Calculated properties

When a vacuum-separated ZrO2 (001) slab containing 2 cation planes and constructed from the non-centrosymmetric orthorhombic structure (space group Pca2_1) (polar axis c, with 1 × (F⁻ added on the positive face and O replaced by F on the negative face) per 27 Å² cell, faces named by its polarization as cut) is calculated with r2SCAN+rVV10 (remark: not checked against measurements; the film left that phase as it relaxed, and what it became depends on the search), the area-normalized excess energy ΔE/2A (average of both faces, relative to the crystal and free HF and H2O at 0 K) is 0.987 J m-2, the relative energy (references: monoclinic P21/c bulk, free HF and free H2O, 0 K) is 857.4 meV per cation and the vacuum level of the positively polarized surface relative to the negatively polarized surface is 0.86 eV.